## Ti₆ZnGa [Fm3̄m]
r2SCAN meta-GGA results
net moment: 0.00 μB/atom

## TiVO₃ [Pnma]
DFT (PBE) results
net moment: 0.00 μB/atom

## K₂TiS₃ [Cmcm]
r²SCAN+rVV10 results
net moment: 0.00 μB/atom

## Rb₂PtF₆ (rubidium hexafluoroplatinate(IV)) [P3̄m1]
r²SCAN+rVV10 results
net moment: 0.00 μB/atom

## BaSiF₆ (barium fluosilicate) [F4̄3m]
PBE0 results
net moment: 0.00 μB/atom

## MnFe2S4 [C2]
r2SCAN meta-GGA results
net moment: 0.00 μB/atom

## Tl₃MnFeSe₄ [C2]
r2SCAN meta-GGA results
net moment: 0.00 μB/atom

## CuSe2Cl [P21]
r²SCAN+rVV10 results
net moment: 0.00 μB/atom